crystal	symmetry	case	method	remark	result
tetragonal Cu$_4$W$_3$NbTi$_4$	I4mm, tetragonal	-	DFT (LDA)	doubtful: it includes the strain energy of another functional's geometry	heat of formation -0.11 eV atom⁻¹
monoclinic ordered W$_{0.5}$Mo$_{0.5}$Pt	Pm, monoclinic	Ta$_{Mo}$ (next to 2 Mo, 8 Pt and 2 W), sublattice concentration 1/8	hybrid DFT (HSE06)	-	substitutional energy -0.80 eV